| crystal | space group | case | theory | remark | isotropic ¹¹⁵In hyperfine coupling a [MHz] | axial ¹¹⁵In hyperfine coupling b (A∥ = a + 2b) [MHz] |
|---|---|---|---|---|---|---|
| cubic In2O3 | - | Ga replacing In, charge +1, spin 1/2, on the In site with 6 O at a mean 2.18 Å, about C1 symmetry, nucleus: In with 6 O at 2.12 to 2.23 Å, 2.23 Å from the atom with the most spin | DD-PBE0 on HSE06 geometries | the isotropic part lacks core polarization | -170 | -4.53 |
| InGaZnO4 | P2/m, No. 10 | S replacing O, Ga and Zn ordered in rows, charge +1, spin 1/2, on the O site with 2 Ga and 2 Zn at a mean 2.03 Å, about Cs symmetry, nucleus: In with 6 O at 2.12 to 2.26 Å, 3.38 Å from the atom with the most spin | r2SCAN on HSE06 geometries | this charge is never the stable one; the isotropic part lacks core polarization | -20.9 | -0.49 |